According to DFT (r2SCAN), B1 Na1 O2 in R-3c has a crystal density of 2.54 g/cm^3, a ΔE vs. competing phases of -27 meV atom⁻¹ and a cohesive energy of 5.67 eV atom⁻¹. Experimentally, it has a density of 2.464 g/cm³ (hexagonal).
According to DFT (r2SCAN), Ga1 Ni6 Te2 in I-4m2 has a crystal density of 8.26 g/cm^3, a ΔE vs. competing phases of 109 meV atom⁻¹, a cohesive energy of 4.06 eV atom⁻¹ and an electronic density of states at the Fermi level N(E_F) of 0.49 per eV per atom.
According to r²SCAN+rVV10, Au1 Sb3 Zr2 in P-4m2 has a crystal density of 9.03 g/cm^3, a ΔE vs. competing phases of 23 meV atom⁻¹, a cohesive energy of 4.66 eV atom⁻¹ and an electronic density of states at the Fermi level N(E_F) of 0.51 per eV per atom.
According to DFT (r2SCAN), Al2 Ge1 Mn2 in C2/m has a crystal density of 5.08 g/cm^3, a ΔE vs. competing phases of 139 meV atom⁻¹, a cohesive energy of 3.63 eV atom⁻¹ and an electronic density of states at the Fermi level N(E_F) of 0.30 per eV per atom.
At the r²SCAN+rVV10 level, Bi23 Se24 Te24 W1 in P1 shows a crystal density of 7.27 g/cm^3, a ΔE vs. competing phases of 79 meV atom⁻¹, a cohesive energy of 2.92 eV atom⁻¹ and an electronic density of states at the Fermi level N(E_F) of 0.07 per eV per atom.
According to DFT (r2SCAN), pyrochlore Er2Ti2O7 has a crystal density of 7.14 g/cm^3 and a ΔE vs. competing phases of -8 meV atom⁻¹. When it is measured, the density is 7000 kg/m³.
At the DFT (r2SCAN) level, InSbO4 in Cmmm shows a crystal density of 6.76 g/cm^3, a ΔE vs. competing phases of 24 meV atom⁻¹ and a cohesive energy of 4.42 eV atom⁻¹. As measured, InSbO4 (monoclinic) has a density of 6.89 g/cm³.
At the DFT (r2SCAN) level, P4 Pd4 Sr3 in Pmmm shows a crystal density of 6.19 g/cm^3, a ΔE vs. competing phases of -3 meV atom⁻¹, a cohesive energy of 4.26 eV atom⁻¹ and an electronic density of states at the Fermi level N(E_F) of 0.26 per eV per atom.
According to DFT (PBEsol), Al2 Mo3 Si4 in C2 has a crystal density of 6.08 g/cm^3, a ΔE vs. competing phases of 0 meV atom⁻¹ and an electronic density of states at the Fermi level N(E_F) of 0.56 per eV per atom.
At the optB86b-vdW level, Nb2 Te1 in P4/nmm shows a crystal density of 8.09 g/cm^3, a ΔE vs. competing phases of 8 meV atom⁻¹ and an electronic density of states at the Fermi level N(E_F) of 0.85 per eV per atom.
According to DFT (r2SCAN), ThCr2Si2-type PuCo2Si2 has a crystal density of 9.47 g/cm^3, a ΔE vs. competing phases of -102 meV atom⁻¹, a cohesive energy of 5.04 eV atom⁻¹ and an electronic density of states at the Fermi level N(E_F) of 0.28 per eV per atom.
At the DFT (r2SCAN) level, Eu2 Sn3 Zn1 in P63/mmc shows a crystal density of 7.03 g/cm^3, a ΔE vs. competing phases of 1 meV atom⁻¹, a cohesive energy of 3.22 eV atom⁻¹ and an electronic density of states at the Fermi level N(E_F) of 0.14 per eV per atom.